First-principles data

1. GaP, point defect Ga$_{\mathrm{P}}$, charge -2, atom: P with 4 Ga at 2.33 to 2.39 Å, 3.9 Å from the defect: r2SCAN ΔSCF (remark: such values missed their lab check, which had only other elements; one k-point can split like atoms by about 0.3 eV) core-level P 2p binding-energy shift (relative to the perfect crystal) -0.67 eV, initial-state part of the P 2p shift (relative to the perfect crystal) -0.65 eV, final-state (screening) part of the P 2p shift (relative to the perfect crystal) -0.02 eV
2. InP, point defect Nb$_{\mathrm{In}}$, charge +2, atom: P with 1 Nb at 2.40 Å and 3 In at 2.66 Å, 2.4 Å from the defect: HSE06 ΔSCF on r2SCAN geometries (remark: such values missed their lab check, which had only other elements; one k-point can split like atoms by about 0.3 eV) core-level P 2p binding-energy shift (relative to the perfect crystal) 0.67 eV